{"compound": "amorphous InGaZnO_x (In/Ga/Zn molar ratio 5/1/6)", "system": "O atom (bonded to 1 In and 2 Zn; to 2 In and 2 Zn without the defect; 3.02 Å from the defect) at an O vacancy holding two H (charge +2; as one H on metal and a hydroxyl; the missing O was bonded to 1 In, 1 Ga and 1 Zn; nearest metals Zn at 1.7 Å, Ga at 2.0 Å, In at 2.8 Å, Zn at 3.3 Å and Zn at 3.3 Å)", "method": "r2SCAN", "remark": "not checked against measurements; a learned potential made the glass; without the cell's charged background, about 0.2 eV higher per unit of positive charge; with the core hole its sign may differ", "O 1s binding energy shift without final-state effects, relative to the O average in the defect-free film [eV]": 0.24, "initial-state ΔBE(O 1s) vs. the same atom without the defect [eV]": 0.06}
{"compound": "ZnEt2 adsorbed on bare Ge(100), with buckled dimers (p(2×2))", "system": "coverage 0.78 per nm², reacted: split into ZnC2H5 (on Ge) and C2H5 (on Ge), 1 Zn-C bond opened", "method": "rev-vdW-DF2//r²SCAN+rVV10", "remark": "the same calculation in r2SCAN+rVV10 missed its lab check; other products may be lower", "energy of reactive adsorption from the gas phase, negative for exothermic adsorption [eV]": -1.98}
{"compound": "m-zirconia", "system": "Hf replacing Zr, charge 0, atom: O with 2 Zr at 2.05 to 2.16 Å and 1 Hf at 2.06 Å, 2.1 Å from the defect", "method": "HSE06 ΔSCF on r²SCAN geometries", "remark": "such values missed their lab check", "O 1s core-level shift relative to the same site in the perfect crystal [eV]": 0.01, "O 1s BE shift referenced to the mean over O sites in the pristine host [eV]": -0.24}
{"compound": "Rh(C₂H₄)(CO)₂* fragmentation step giving Rh(CO)₂* + C₂H₄* on a RhAl(110) slab with an Al/Rh mixed termination", "method": "harmonic transition-state theory on RPBE//rev-vdW-DF2", "log10(k1/s⁻¹), forward step, T = 200 °C": 8.5, "log10(k1/s⁻¹), forward step, T = 300 °C": 9.5, "log10(k1/s⁻¹), forward step, T = 400 °C": 10.2, "log10 of the reverse reaction rate per site in s⁻¹ at unit coverages and 300 °C": 8.0}
{"compound": "single Rh atom on suspended single-layer GaSe with one V_Se in the top face", "method": "r²SCAN+rVV10", "remark": "not checked against measurements; from below, a trap on the path costs more to leave; leaving the opening costs more", "penetration barrier from above, relative to the landing site [eV]": 2.41, "permeation barrier through the sheet from the lower side, relative to the adsorption site where the atom lands [eV]": 0.10}
{"compound": "divanadium nitride", "space_group": "P-31m", "system": "Ru diffusion via vacancies, substituting for V, as a complex with a vacant V site", "method": "r2SCAN", "remark": "this method missed its lab check; a lower path may be missing", "activation energy for diffusion with a frozen-in vacancy concentration [eV]": 2.20}
{"compound": "α-quartz SiO2(0001) with 9.7 geminal silanols per nm²", "system": "C atom (in C12H33HfN4; bonded to 3 H and C; C-C 1.53 Å; one of 3 alike) of reacted Hf(NEtMe)4 (turned into C12H33HfN4 (with H from the slab, on O)), coverage 0.70 per nm²", "method": "r²SCAN+rVV10", "remark": "other products may be lower", "length of the C–H bond [Å]": 1.09, "perpendicular height above the outermost heavy atom of the adsorbate-free substrate [Å]": 6.5}
{"compound": "In₄AsP₃", "space_group": "P-43m", "system": "Ge replacing P, ordered alloy", "method": "DD-RSH-CAM", "remark": "this method missed its lab check", "highest stable defect charge state [e]": 0.00, "lowest stable net charge [e]": -1}